Calculated properties

Task: estimate the DFT (LDA) result for the (110) facet of Mg₅ZnO₆ [P4̄m2] (7.9 Å film).
Answer: ionization energy 5.18 eV

Task: estimate the optB88-vdW result for the In_Au defect in NbAu₂ [P6/mmm] (1 in 18) (remark: doubtful: it includes the strain energy of another functional's geometry).
Answer: substitution energy 0.65 eV

Task: estimate the DFT-PBEsol result for Lu₄Pd₃PtSi₄ [C2] (remark: doubtful: it relaxed to a cell whose proportions differ from the given one's by over 8%).
Answer: formation energy -0.96 eV/atom

Task: estimate the DFT-PBEsol result for the Pd_Pt defect (site 2 of 3) in MoPt₅Cu₄ [P4/mmm] (20% Pd).
Answer: density of states within about 0.4 eV of the Fermi level 0.887 states/eV per atom

Q: What does DFT (r2SCAN) give for Mo₄Co₃Ir [Pmm2]?
A: The volume is 13.3 Å³/atom.

Q: What does N12 give for a (001) film of HfIn2 (about 13 Å thick, with Al for the outermost In)?
A: The work function is 3.80 eV.

Q: What does mBEEF give for the Se_Sb defect in Ge₂SbS₃ [P1̄] (1 in 6)?
A: The density of states within about 0.4 eV of the Fermi level is 0.173 states/eV per atom.

Q: What does DFT (r2SCAN) give for the V_Al⁰ defect (next to 2 N) in Ga₃Al₃NAs₅ [Pm] (24-atom cell)?
A: The largest shift of a host atom is 0.460 Å.

Task: estimate the hybrid DFT (HSE06) result for the (100) facet of FeCo₅Ni₂ [I4/mmm] (6.9 Å film) (remark: doubtful: the cells may be in different spin or electronic states, so their differences needn't come from the stated change).
Answer: work function 4.21 eV

Task: estimate the r2SCAN+rVV10 result for a neutral O vacancy (next to 1 Ge, 1 Hf and 1 Sn) in HfSnGe2O8 [C2/m] (36-atom cell, from the pure elements) (remark: doubtful: it includes the strain energy of another functional's geometry).
Answer: formation energy 4.83 eV

Task: estimate the hybrid DFT (HSE06) result for Hf substituting for Sc in Sc2FeCo3 [R-3m] (1 in 8) (remark: doubtful: it includes the strain energy of another functional's geometry).
Answer: substitution energy 0.11 eV

Task: estimate the AM05 result for the N_O defect (site 3 of 4) in ordered Mg₀.₅Zn₀.₅O [Cmmm] (1 in 12) (remark: doubtful: the moment doesn't fit the electron count, so bands are partly filled on this k-mesh).
Answer: net spin moment of the cell 0.786 μB and largest spin moment on one atom 0.317 μB